We ran MACE-MPA-0 (machine-learned potential) on tetragonal LaZnAl2Si (#107) and found that its E_form is -0.46 eV/atom.